When SrCuHg2F8 (space group P-1) is calculated with r2SCAN+U, the Cu magnetic moment is 0.79 Bohr magnetons. When Mg2RhIn3 (space group P63/mmc) is calculated with r2SCAN, the ΔH_f is -0.18 eV/atom. When MgZr3 (space group P4/mmm) is calculated with r2SCAN, the number of electrons in occupied 4d states per Zr atom is 3.2 and the occupied Zr 4d band center relative to the Fermi level is -1.40 eV. When CaIrZn (space group C2/m) is calculated with r2SCAN, the DOS(E_F) (with SOC) is 0.21 per eV per atom and the cohesive energy including spin-orbit coupling is 3.75 eV/atom. When MgIn3Ga3 (space group R-3) is calculated with r2SCAN, the ε″ (interband, 0.5 eV) is 266, the ε″ (interband, 0.75 eV) is 157, the ε″ (interband, 1 eV) is 82, the ε″ (interband, 1.25 eV) is 53, the ε″ (interband, 1.5 eV) is 37 and the ε″ (interband, 2 eV) is 18. When SrCaAu2Ga2 (space group P-3m1) is calculated with r2SCAN, the DOS(E_F) (with SOC) is 0.51 per eV per atom. We ran r2SCAN with spin–orbit coupling on Mn2Fe2NiIrGa2 (space group P-4m2) and found that its MAE/V is 3.07 MJ/m³ and its magneto-crystalline anisotropy energy E_MCA is 0.39 meV per magnetic atom. When Nb4GaAl (space group P4/mcc) is calculated with r2SCAN, the ε″ (interband, 0.5 eV) is 52, the ε″ (interband, 0.75 eV) is 42, the ε″ (interband, 1 eV) is 38, the ε″ (interband, 1.25 eV) is 38, the ε″ (interband, 1.5 eV) is 32 and the ε″ (interband, 2 eV) is 24.